{"formula": "Bi₂Sc₃Te", "sg": "P6̄2m, no. 189", "xc": "r2SCAN+rVV10", "mean surface energy of the equilibrium shape [J/m²]": 1.00, "share of the equilibrium shape on its main form of face [%]": 50, "flatness of the equilibrium shape": 1, "elongation of the equilibrium shape": 1.06, "sphericity of the equilibrium shape": 0.95, "formation energy of a 5 nm particle [eV per atom]": -0.837}
{"formula": "InPrO₃", "sg": "Pnma, no. 62", "xc": "DD-RSH-CAM", "remark": "4f levels left out", "calculated excess of the least direct gap over the band gap by DD-RSH-CAM [eV]": 0.00}
{"formula": "monazite-type CrSrO₄", "case": "(001) surface plane, NSP calculation", "xc": "r²SCAN", "surface energy [J/m²]": 0.38}
{"formula": "stannite-type CdCu₂SiTe₄", "xc": "r²SCAN", "remark": "no self-trapped carrier was found", "hole self-trapping energy [eV]": 0.00}
{"formula": "FeLa₂C", "sg": "Immm, no. 71", "xc": "r²SCAN", "volume [Å³ per atom]": 25.9}
{"formula": "Hf₃CaN₄", "sg": "P6₃/mmc, no. 194", "case": "V_N× defect, at the N-rich extreme", "xc": "r²SCAN", "formation energy [eV]": 3.72}
{"formula": "MgKP", "sg": "P4/nmm, no. 129", "xc": "QSGW with the vertex", "band gap by QSGW with the vertex [eV]": 2.98, "least direct gap by QSGW with the vertex [eV]": 3.02}
{"formula": "MoMg₃O₆", "sg": "R3, no. 146", "xc": "r²SCAN", "density [g/cm³]": 4.20, "energy above competing phases [meV/atom]": 44, "cohesive energy [eV/atom]": 5.42}
{"formula": "Al₂PdZr", "sg": "Cmcm, no. 63", "xc": "r²SCAN", "density [g/cm³]": 6.13, "energy above competing phases [meV/atom]": 35, "cohesive energy [eV/atom]": 5.01, "states at Fermi level [per eV per atom]": 0.36}
{"formula": "WSc₂O₆", "sg": "P4₂/mnm, no. 136", "case": "V_O× defect, at the O-rich extreme", "xc": "r²SCAN", "formation energy [eV]": 6.03}
{"formula": "ziesite (V₂Cu₂O₇)", "case": "(111̄) surface plane", "xc": "r²SCAN", "surface energy [J/m²]": 0.58}
{"formula": "Sr₂BaO₃", "sg": "P3̄m1, no. 164", "case": "(101̄1) surface plane", "xc": "r²SCAN", "surface energy [J/m²]": 0.70}
{"formula": "ThFeCo4Si3", "sg": "P4/mmm", "xc": "r²SCAN", "largest atomic moment [μB]": 2.89, "magnetisation [T]": 0.00, "size of the spin polarisation at Fermi level [%]": 0.00, "lead of parallel spins over the best other order [meV per magnetic atom]": -11}
{"formula": "β-InSe", "sg": "P6₃/mmc, no. 194", "case": "Au_In defect", "xc": "r2SCAN+rVV10, against HSE06's band edges", "defect's acceptor level, above the valence-band top [eV]": 0.54, "defect's deepest level, from the nearer band edge [eV]": 0.54, "peak of the defect's emission [eV]": 0.34, "defect's classical barrier to capture [eV]": 0.09}
{"formula": "Sc₅C₂Br₉", "sg": "P1̄, no. 2", "xc": "r²SCAN", "density [g/cm³]": 3.79, "energy above competing phases [meV/atom]": 71, "cohesive energy [eV/atom]": 4.58}
{"formula": "CS₂", "sg": "Cmce, no. 64", "xc": "r2SCAN+rVV10", "bulk modulus [GPa]": 7}
{"formula": "In₉Pt₄Ca₁₁", "sg": "Cmmm, no. 65", "xc": "r²SCAN", "net magnetic moment [μB per atom]": 0.00}
{"formula": "HfY₅N₄", "sg": "C2/m, no. 12", "xc": "r²SCAN", "net magnetic moment [μB per atom]": 0.00}
{"formula": "Y₂Si₃O₃N₄", "sg": "P4̄2₁m, no. 113", "xc": "HSE06", "calculated band gap [eV]": 4.11}
{"formula": "CdAgHf₂", "sg": "P4mm, no. 99", "xc": "r²SCAN", "density [g/cm³]": 11.73, "energy above competing phases [meV/atom]": -13, "states at Fermi level [per eV per atom]": 0.28}
{"formula": "CuBaSiTe₃", "sg": "Pc, no. 7", "case": "(010) surface plane", "xc": "r²SCAN", "surface energy [J/m²]": 0.25}
{"formula": "alpha-Rh₂O₃", "case": "NSP calculation", "xc": "r²SCAN", "shear modulus [GPa]": 112, "Young's modulus [GPa]": 293}
{"formula": "HfAg₂Br₆", "sg": "R3̄, no. 148", "xc": "r2SCAN+D4", "formation energy [eV per atom]": -1.08}
{"formula": "GdMnAl4", "sg": "Pmma", "xc": "r²SCAN", "mean energy of a set of vacancies [eV]": 0.98}